DFT results

| compound | symmetry | case | theory | remark | result |
|---|---|---|---|---|---|
| Ba₂ScSnO₆ | Fm-3m, No. 225 | neutral Sn self-interstitial, 30-atom cell, from the pure elements | PET-MAD-S 1.6 (machine-learned potential) | - | defect formation energy 0.2 eV |
| BaCuSn | C2/m, No. 12 | (010) surface plane, 8.7 Å film | HSE06 | - | work function 3.3 eV |
| Tl₂Pd₃Se₄ | Fmmm, No. 69 | (110) surface plane, 10.8 Å film | PBEsol | - | electron affinity 4.8 eV |
| WTi₂O₆ | - | (10-10)-oriented film, about 13 Å thick (on the ordered crystal's own axes) | PBEsol | - | net moment 0.0 μB/atom |
| ordered GaP₀.₆Sb₀.₄ | Imm2, No. 44 | (010) surface plane, 10.1 Å film | MS-B86bl | - | electron affinity 4.0 eV |
| ZrAuGaSn | Pmmm | neutral Ga-on-Au antisite, 32-atom cell, from the pure elements | r²SCAN | doubtful | defect formation energy 0.3 eV |
| V5GaAl2 | I4/mmm | (100) surface, 7.3 Å film | r²SCAN | - | density of states within about 0.2 eV of the Fermi level 0.817 states/eV per atom |
| YPd₇Si₂ | I4/mmm, No. 139 | (100) surface plane, 6.0 Å film | r2SCAN+D3(BJ) | doubtful: it includes the strain energy of another functional's geometry | surface energy 1.9 J/m2 |
| PtPd3Ni4 | I4/mmm | (100) surface, 3.8 Å film | PET-OMat-S (machine-learned potential) | - | surface energy 1.8 J/m2 |
| ordered Ba₀.₅Sr₀.₂₅Ca₀.₂₅ | F-43m, No. 216 | (110) surface plane, 9.9 Å film | PBEsol | doubtful | density of states within about 0.2 eV of the Fermi level 1.420 states/eV per atom |
| ZnSnPBi | Cc, No. 9 | - | rMS-RPBEl | - | volume 28 Å³/atom |
| RbMo₃Se₃ | P6₃/m, No. 176 | (10-10) surface plane, 8.0 Å film | HSE06 | doubtful | work function 3.1 eV |